* intermediate of the gas-phase ligand exchange Ti(N(CH3)2)3Cp + BH3 → TiH(N(CH3)2)2Cp + BH2N(CH3)2, S = 0, new bonds formed and old bonds not yet broken: PW6B95-D3(BJ)//ωB97X-D3(BJ) (remark: not checked against measurements) H_rel (298 K, separated reactants as zero) -173.1 kJ/mol
* the reactant complex of the gas-phase reaction Ru(cyclo[CHCHCHCHN])(EtCp) + Si(NH2)4 → Ru(EtCp)(NH2) + Si(NH2)3(cyclo[NCHCHCHCH]), singlet; second reactant: a molecular model of an amino group; surface modeled: silicon nitride: PBE0-D3(BJ)//ωB97X-D3(BJ) (remark: not checked against measurements) H_rel (298 K, separated reactants as zero) -28.5 kJ/mol
* entrance-channel complex for gas-phase formation of Rh(SiClF2)(CO)2 from RhCl(CO)2 and SiF2 by insertion, multiplicity = 1: ωB97M-V//ωB97X-D3(BJ) (remark: not checked against measurements) H_rel (298 K, separated reactants as zero) -151.6 kJ/mol
* the reactant complex of the gas-phase ligand exchange Ru(CH3)Cp(CO)2 + AlH3 → RuH(CH3)(CO)2 + AlH2Cp, singlet: PW6B95-D3(BJ)//ωB97X-D3(BJ) (remark: not checked against measurements) H_rel (298 K, separated reactants as zero) -50.9 kJ/mol
* product complex for the gas-phase ligand-exchange reaction Ga(CH3)3 + AlH(CH3)2 → GaH(CH3)2 + Al(CH3)3, multiplicity = 1: PBE0-D3(BJ)//ωB97X-D3(BJ) (remark: not checked against measurements) H_rel (298 K, separated reactants as zero) -106.9 kJ/mol
* the reactant complex of the gas-phase reaction HF + cyclo[NHSiH2NHSiH2] → NH2SiH2NHSiH2F, singlet; second reactant: a molecular model of a silazane ring of two Si; surface modeled: silicon nitride: PW6B95-D3(BJ)//ωB97X-D3(BJ) (remark: not checked against measurements; a structure keeps a stray imaginary mode) H_rel (298 K, separated reactants as zero) -29.6 kJ/mol
* reactant complex for gas-phase abstraction from Ta(CH3)3Cl2 by atomic hydrogen to give Ta(CH3)3Cl and HCl, multiplicity = 2: PW6B95-D3(BJ)//ωB97X-D3(BJ) (remark: not checked against measurements; strong spin-orbit coupling is left out) H_rel (298 K, separated reactants as zero) -5.9 kJ/mol
* product complex of the gas-phase reaction RuCp2 + SiCl(OSiH3)3 → RuCpCl + Si(OSiH3)3(cyclo[CHCHCHCHCH]), singlet; second reactant: a molecular model of a chloride; surface modeled: silica: r2SCAN-D4//ωB97X-D3(BJ) (remark: not checked against measurements) H_rel (298 K, separated reactants as zero) 105.0 kJ/mol